Calculated properties

| crystal | space group | case | expt. | method | remark | result |
|---|---|---|---|---|---|---|
| otavite (CdCO3) | R-3c | at 4.5 GPa | CdCO3 (otavite, calcite type, R-3c) at ambient pressure: refractive index 1.612 (at 589 nm, along c) | HSE06+BSE | - | binding energy Eb of the lowest-energy direct exciton 1.005 eV; 589 nm refractive index with excitonic contributions included 1.911 |
| zircon-type LuVO4 | I41/amd | - | - | HSE06+BSE | doubtful | binding energy Eb of the lowest-energy direct exciton 1.039 eV; 589 nm refractive index with excitonic contributions included 2.198 |
| LaAlF6 | Fm-3m | - | - | G0W0+BSE | doubtful | binding energy Eb of the lowest-energy direct exciton 3.065 eV; excitation energy of the lowest-lying bright excitonic state 8.595 eV; 589 nm refractive index with excitonic contributions included 1.346 |
| alpha-quartz silicon(IV) oxide | P3₂21 | - | exciton binding energy 0.6 eV (α-quartz, single crystal, approximate, absorption edge minus first exciton peak), refractive index 1.55 (quartz, visible range) | HSE06+BSE | - | binding energy Eb of the lowest-energy direct exciton 1.227 eV; 589 nm refractive index with excitonic contributions included 1.638 |
| BaHfAs2O8 | C2/m | on the lattice of BaTiAs2O8 | - | HSE06+BSE | - | binding energy Eb of the lowest-energy direct exciton 1.040 eV; excitation energy of the lowest-lying bright excitonic state 5.143 eV; 589 nm refractive index with excitonic contributions included 1.872 |
| La₂MgO₆Ti | C2/m | +1.2% uniaxial strain parallel to [001] | - | HSE06+BSE | doubtful | binding energy Eb of the lowest-energy direct exciton 0.765 eV; excitation energy of the lowest-lying bright excitonic state 4.385 eV; 589 nm refractive index with excitonic contributions included 2.281 |
| Cl₂HK₃ | P3̄m1 | -0.75% uniaxial strain parallel to [112̄0] | - | HSE06+BSE | - | binding energy Eb of the lowest-energy direct exciton 1.653 eV; excitation energy of the lowest-lying bright excitonic state 3.636 eV; 589 nm refractive index with excitonic contributions included 1.792 |
| ClF₆K | R3̄ | - | - | HSE06+BSE | - | binding energy Eb of the lowest-energy direct exciton 2.798 eV; excitation energy of the lowest-lying bright excitonic state 2.560 eV |